DFT results

Task: estimate the rVV10 result for Hf2TaS5Te (P3m1) (-0.8% biaxial strain in the (0001) plane).
Answer: volume 22.7 Å³ per atom